With HSE06, as a correction to r2SCAN+rVV10, we obtain for the monoclinic Hg2(BF4)F3 (20-1) surface (space group C2/m) (remark: the crystal distorts in a learned potential) an ionisation energy by HSE06 of 10.60 eV and an electron affinity by HSE06 at the most stable face of 6.61 eV. With r2SCAN meta-GGA, we obtain for rhombohedral Hf4O2N3 (space group R-3m) a bulk modulus of 119 GPa. With r2SCAN meta-GGA, we obtain for monoclinic TmCrO4Cl (space group C2/m) a volume of 15 Å³/atom. With PET-OMat corrected by r2SCAN, by heating in classical dynamics, we obtain for La17GdO24Cl6 (space group P2/m) (temperature: 1200) a temperature of its mean structure's first change of symmetry in dynamics under a potential corrected by DFT of 112 K. With r2SCAN meta-GGA, we obtain for tetragonal HfZrNi2Ge2 (space group P-4m2) a bulk modulus of 153 GPa. Calculations on monoclinic Cs3SnTe3 (space group C2/c) with HSEsol yield a calculated least direct gap of 1.91 eV, a calculated band gap with spin-orbit coupling of 1.82 eV, a density of 4.67 g/cm³ and an energy above competing phases of -95 meV/atom. When Cs3SnTe3 (monoclinic) is measured, the density is 4.695 g/cm³ (single crystal, 223 K, calculated from lattice parameters, X-ray). With r2SCAN meta-GGA, we obtain for trigonal LiZr2N3 (space group P-3m1) a density of 5.39 g/cm³ and a cohesive energy of 6.21 eV/atom. With HSE06 hybrid DFT, we obtain for NaB13C2 (space group Imma) a calculated band gap of 3.4 eV. Calculations on the tetragonal Cd4PoSe3 (110) surface (space group I-42m) with r2SCAN meta-GGA yield a surface energy of 0.3 J/m2. With r2SCAN+U, we obtain for tetragonal SrV4O9 (space group P4/n) (remark: the magnetic order is undecided) a magnetic moment of 0.0 μB/atom. Calculations on orthorhombic Mn2Fe3GeSi2 (space group Cmcm) with r2SCAN meta-GGA yield a formation energy of -0.2 eV/atom. Calculations on monoclinic GdO(OH) (space group P2_1/m) with PBEsol, at the ground state's structure yield an estimated depth of Ce³⁺'s 5d level below the conduction band of -0.05 eV. With the study of a defect (r2SCAN+rVV10, against HSE06's band edges), we obtain for an interstitial H atom in rhombohedral Zn3BeTe4 (space group R3m) a defect's formation energy in mid-gap, under the growth that favours it of 1.13 eV. Calculations on interstitial H in Fe2MnSn (space group P4/mmm) with r2SCAN meta-GGA yield a binding energy of one added H atom of 0.32 eV, a volume that one added H atom takes up of -1.1 Å³, a change of the cell's net moment with one H atom added of -0.86 μB and a net moment lost on adding one H atom of 0.86 μB. With r2SCAN meta-GGA, we obtain for Mg26SiTe27 (space group R3m) a density of 3.75 g/cm³, an energy above competing phases of 36 meV/atom and a cohesive energy of 3.04 eV/atom. With r2SCAN+rVV10, we obtain for arsenopyrite-type RuSbTe a bulk modulus of 120 GPa. Calculations on the orthorhombic Ti2(CN2)N2 (101) surface (space group Immm) with r2SCAN meta-GGA yield a surface energy of 0.6 J/m2. With r2SCAN meta-GGA, we obtain for the (100) surface of FeNi24Ga7 (space group Pm-3m) a surface energy of 2.2 J/m2. Calculations on Ba2SiS4 (space group Pnma) with r2SCAN+rVV10 yield a bulk modulus of 42 GPa. With HSE06 hybrid DFT, we obtain for tetragonal BaAu2O4 (space group I4_1/a) a magnetic moment of 0.0 μB/atom. With G0W0@r2SCAN, we obtain for tolovkite (IrSbS) (space group P213) (start: r²SCAN) a least direct gap by G0W0 from r2SCAN of 2.19 eV and an excess of the least direct gap over the band gap by G0W0 from r2SCAN of 0.17 eV. With r2SCAN meta-GGA, we obtain for the tetragonal PtCu (100) surface (space group P4/mmm) a surface energy of 1.9 J/m2. With HSE06 hybrid DFT, we obtain for LiAgBeGeS4 (space group I-4) a formation energy of -0.8 eV/atom. Calculations on CsLa4Ta5W3O28 (space group P1) with r2SCAN meta-GGA yield a formation energy of -3.0 eV/atom. Calculations on the monoclinic CaPbBi2Mn4Al2O16 (100) surface (space group Pm) with r2SCAN+rVV10 yield a surface energy of 0.3 J/m2. With r2SCAN+rVV10, we obtain for monoclinic CsMg5H11 (space group P2_1) a mean surface energy of the equilibrium shape of 0.27 J/m², a share of the equilibrium shape on its main form of face of 61 % and a flatness of the equilibrium shape of 2.89. Calculations on rhombohedral KZr2O2N (space group R-3m) with r2SCAN meta-GGA yield a largest atomic moment of 0.11 μB, a magnetisation of 0.04 T, a size of the spin polarisation at Fermi level of 48 % and a lead of parallel spins over the best other order of 5 meV per magnetic atom. Calculations on trigonal CoOs4Ir4Au (space group P-3m1) with r2SCAN meta-GGA (remark: the magnetic order is undecided) yield a magnetic moment of 0.0 μB/atom. Calculations on Mn3MoO6 (space group R-3) with r2SCAN+U yield a density of 5.03 g/cm³ and an energy above competing phases of 63 meV/atom. With HSE06 hybrid DFT, we obtain for Si39BC39As (space group P1) a calculated band gap of 2.9 eV. Calculations on the tetragonal MgSnSb2 (213) surface (space group I-42d) with r2SCAN+rVV10 (remark: may be polar) yield a surface energy of 0.7 J/m2. Calculations on the monoclinic Li4Sc3Zr7Ir8Cu3Sn6Sb4 (20-1) surface (space group Pm) with r2SCAN meta-GGA (remark: may be polar) yield a surface energy of 1.7 J/m2.